NH on S's site in free-standing monolayer 2H-WS2 by r2SCAN+rVV10 (remark: not checked against measurements) → formation energy when neutral (from N2 gas, H2 gas and α-S) -0.08 eV
amorphous mixed oxide of indium, gallium and zinc in the atomic proportions 1:1:4, Ga atom (bonded to 4 O; 3.26 Å from the defect) at interstitial H (charge -1; as a hydroxyl; nearest metals Zn at 2.4 Å, Zn at 2.5 Å, Ga at 2.5 Å, Ga at 2.8 Å and In at 3.2 Å) by HSE06 on r2SCAN geometries (remark: such values missed their lab check; a learned potential made the glass; it may ionize in a larger cell; metals trap two of the electrons, and in HSE06 such forms are almost never as stable as charge +1; includes a lasting rearrangement of the glass) → ⁷¹Ga quadrupolar coupling constant C_Q -10.0 MHz
gaseous MoClI, name: chloroiodomolybdenum by ωB97M-V//ωB97X-D3(BJ) → molybdenum 4d content of the orbital containing the added electron in the relaxed negative ion 73 %, iodine 5p content of the orbital containing the added electron in the relaxed negative ion 15 %, chlorine 3p content of the orbital containing the added electron in the relaxed negative ion 10 %, rms radius of the added electron's orbital at the anion equilibrium geometry 1.8 Å
amorphous In-Ga-Zn oxide (In:Ga:Zn = 1:3:2), Ga atom (bonded to 4 O at 1.86 to 1.90 Å), defect-free, quenched sample 3 by r2SCAN with semicore states (remark: such values missed their lab check; a learned potential made the glass) → ⁷¹Ga quadrupolar coupling constant C_Q 31.2 MHz
pristine Ru(0001), C atom (bonded to 3 H and F) of intact adsorbed CH3F, coverage = 0.99/nm2 by PBEsol ΔSCF on r2SCAN+rVV10 geometries (remark: its lab check passed, but had no case like this) → C 1s core-level binding energy relative to EF (calibrated against one experimental peak) 286.47 eV
sulfur–tin neutral-atom pair in isolation, lowest electronic state found, head-on collision, vs. center-of-mass energy by scalar-relativistic PBE0 (remark: not checked against measurements) → minimum interatomic separation R_min in a collision at 1 eV 1.709 Å, minimum interatomic separation R_min in a collision at 3 eV 1.657 Å, minimum interatomic separation R_min in a collision at 10 eV 1.530 Å, minimum interatomic separation R_min in a collision at 30 eV 1.334 Å, minimum interatomic separation R_min in a collision at 100 eV 1.052 Å, minimum interatomic separation R_min in a collision at 300 eV 0.808 Å
hydroxylated monoclinic HfO2(-111), with 2.3 terminal OH and 2.3 bridging OH per nm², reaction O-H* + HfCl4 → O-HfCl3* + HCl, 1.31 nm² cell by optB88-vdW//r2SCAN+rVV10 (remark: r2SCAN+rVV10 missed its lab check on barriers; the saddle may be that of another motion) → activation barrier from the adsorbed state 0.50 eV, ETS relative to the separated reactants -2.17 eV, maximum barrier from a local minimum on the reaction path 0.54 eV
Si0.5Ge0.5(100)-(2×1):H with one H per dimer atom, C atom (in C4H10Al; bonded to 3 H and C; one of 2 alike) of reacted AlEt3 (split into C4H10Al (on Ge) and C2H5 (on Si)), coverage = 0.82/nm2 by r2SCAN ΔSCF on r2SCAN+rVV10 geometries (remark: not checked against measurements; one random arrangement of the alloy; other products may be lower) → carbon 1s core-electron binding energy shift (ΔCEBE) relative to the C site bonded to 3 H and one C in gaseous Al(C2H5)3 -0.86 eV, initial-state part of the C 1s shift (relative to C bonded to 3 H and C in gaseous AlEt3) 0.51 eV, final-state (screening) part of the C 1s shift (relative to C bonded to 3 H and C in gaseous AlEt3) -1.37 eV
amorphous ternary oxide containing indium and gallium in a mole ratio of 1 to 1, Ga atom (bonded to 5 O; to 4 O without the defect; 3.79 Å from the defect) at an O vacancy holding one H (charge -1; as H on metal; the missing O was bonded to 1 In and 2 Ga; nearest metals In at 1.5 Å, Ga at 1.7 Å, Ga at 2.7 Å, Ga at 3.5 Å and In at 3.7 Å) by r²SCAN (remark: not checked against measurements; a learned potential made the glass; metals trap two of the electrons, and in HSE06 such forms are almost never as stable as charge +1; without the cell's charged background, about 0.2 eV higher per unit of positive charge; with the core hole its sign may differ) → initial-state chemical shift of the Ga 1s binding energy from its mean in the defect-free film -0.17 eV, initial-state gallium 1s core-electron binding energy minus that of the same atom without the defect -0.18 eV
α-AlF3 (11-20) surface, reaction Al* + 3 F* + Al(CH3)3(g) → Al vacancy + AlF2(CH3)(g) + AlF(CH3)2(g) at a top Al atom (originally bonded to 5 F), periodic surface cell, 1.39 nm² in area by HSE06-D3(BJ)//r2SCAN+rVV10 (remark: r2SCAN+rVV10 missed its lab check on which materials etch) → overall reaction energy, normalised to the number of atoms removed 3.50 eV
SiO2(101) (α-cristobalite, OSiMe3: 2.4 nm⁻², OH: 2.4 nm⁻²), O atom (in C3H6O2; bonded to C, and to Si of the surface) of reacted EtCOOH (turned into C4H9O2 (with CH3 from the slab, on Si)), coverage = 0.61/nm2 by PBEsol ΔSCF on r2SCAN+rVV10 geometries (remark: not checked against measurements; one of several forms of this termination; other products may be lower) → core-level O 1s binding-energy shift (relative to O bonded to C in gaseous EtCOOH) -1.71 eV
Al [Fm-3m], F-H pair (F off-centre on a vacant Al site and interstitial H), 108-site supercell, 3.05 Å apart, sharing no host neighbours, F beside 3 Al, H beside 3 Al by RPBE on rescaled r2SCAN geometries (remark: not checked against measurements; takes r2SCAN's k-mesh correction, which is too large for this functional; may include binding to the vacancy beside F; the interaction reaches far, so further shells and periodic images may matter) → binding energy Eb (positive values indicate an attractive interaction) 0.350 eV
gas-phase reaction Al(dmap)I2 → Al(CH3N(CH2)CH2CH(CH3)O)I + HI, dmap: 1-dimethylamino-2-propoxide by r2SCAN+rVV10//PBE0-D3(BJ) (remark: the same calculation in ωB97M-V missed its lab check on main-group barriers; the saddle lies below the separated products; a bond opens before this saddle, over an unknown barrier) → enthalpy barrier at 298 K for one step 257.0 kJ mol⁻¹
SiMe2Cl2 adsorbed on bare NiSi(010), in the setting Pnma, whose b is the shortest axis, coverage 0.89 per nm², reacted: split into SiC2H6Cl (on Ni and Si) and Cl (on Si), 1 Si-Cl bond opened by vdW-DF2 (remark: not checked against measurements; the thin slab distorts; the surface is metastable, as it has a lower form; other products may be lower) → reactive adsorption energy from the gas (negative if exothermic) -1.04 eV
diamond cubic elemental silicon, zirconium in an interstitial position, spin-3/2 center with charge +1 and near-Td symmetry by r2SCAN on HSE06 geometries → net spin magnetization summed over all Si sites 2.17 electrons, net spin magnetization summed over all Zr sites 0.83 electrons
amorphous mixed oxide of indium, gallium and zinc in the atomic proportions 2:1:1, H atom (neighbours Zn at 1.90 Å (which has 4 O), In at 2.02 Å (5 O), In at 2.19 Å (4 O); nearest O at 2.73 and 2.82 Å) at an O vacancy holding two H (charge 0; as two H on metals; the missing O was bonded to 2 In and 2 Zn; nearest metals Zn at 2.0 Å, In at 2.1 Å, In at 2.2 Å, Zn at 2.5 Å and Zn at 3.4 Å) by r²SCAN (remark: such values missed their lab check, which had only other elements; a learned potential made the glass) → ²H quadrupole coupling C_Q (eQV_zz/h) -0.026 MHz, electric-field-gradient (EFG) asymmetry η 0.16
gas-phase dissociation AlMe(NHMe) → Al(NHMe) + CH3 by PBE0-D3(BJ)//ωB97X-D3(BJ) (remark: not checked against measurements) → bond dissociation energy at 0 K 1.78 eV
surface step C2H4* + O* → CH2CH* + OH* on the (110) face of tungsten by RPBE//rev-vdW-DF2 (remark: not checked against measurements) → surface reaction energy ΔE, each adsorbate in its own cell 0.68 eV
isolated F_ad on θ-TaN(0001) (clean, Ta termination) by rev-vdW-DF2 (remark: not checked against measurements) → adsorption energy relative to the free atom (negative = bound) -6.066 eV
gas-phase reaction Zn(OiPr)2 + HF → ZnF(OiPr) + iPrOH by PBE0-D3(BJ) (remark: not checked against measurements) → reaction enthalpy at 298 K -28.5 kJ mol⁻¹, molar reaction entropy Δ_rS_m at 298 K and 1 bar 37 J/(mol K)
amorphous mixed oxide of indium, gallium and zinc in the atomic proportions 5:1:6, In atom (neighbours O at 2.08, 2.10, 2.18 and 2.35 Å; H at 1.78 Å; nearest metal Zn at 3.07 Å; 1.78 Å from the defect) at an O vacancy holding one H (charge 0; as H on metal; the missing O was bonded to 2 In and 2 Zn; nearest metals In at 2.0 Å, Zn at 2.0 Å, In at 2.2 Å, Zn at 2.7 Å and Ga at 3.6 Å) by LAK on r2SCAN geometries (remark: a learned potential made the glass; this form is never the stable one in HSE06) → local s spin magnetization inside the PAW sphere -0.005 electrons, p component of the local spin magnetization in the PAW sphere 0.003 electrons, local d spin magnetization in the PAW sphere 0.008 electrons
the reaction SiF* + H* → HF* + Si* on Si-terminated CoSi2(111) by rev-vdW-DF2 (remark: not checked against measurements) → surface reaction energy ΔE, each adsorbate in its own cell 1.58 eV
Al in place of Ru at the RuAl(110) / TaN(0001) (WC-type, Ta-terminated) coincidence interface, one antisite in an interface area of 1.51 nm², surface-cell ratio 6:10, relative rotation 24.7°, mismatch accommodated in TaN (1.6%, -0.5%) by r²SCAN (remark: not checked against measurements; an idealized interface, with no sites tried inside the TaN) → min E_seg vs. substitutional solute in bulk RuAl (E_seg < 0: segregation favored) 0.09 eV
CC(CF3)O adsorbate on Rh(111) by r2SCAN+rVV10//rev-vdW-DF2 (remark: the same calculation in rev-vdW-DF2 missed its lab check; the slab's lower magnetic state isn't used) → ΔE_form (ref. CH4(g), H2O(g), HF(g), H2(g)) 5.33 eV